Computed values

With HSE06, we obtain for LaTeCl (P4/nmm) a lattice thermal conductivity along a at 300 K by the Boltzmann equation in HSE06 of 3.60 W/(m K), a lattice thermal conductivity along b at 300 K by the Boltzmann equation in HSE06 of 3.60 W/(m K), a lattice thermal conductivity along c at 300 K by the Boltzmann equation in HSE06 of 2.78 W/(m K), a free path beyond which half of the heat is carried at 300 K by the Boltzmann equation in HSE06 of 10.3 nm, a mean lattice thermal conductivity with one isotope of each element at 300 K by the Boltzmann equation in HSE06 of 3.38 W/(m K) and a share of the heat-carrying phonons' scattering that is by four-phonon collisions at 300 K by the Boltzmann equation in HSE06 of 8.7 %.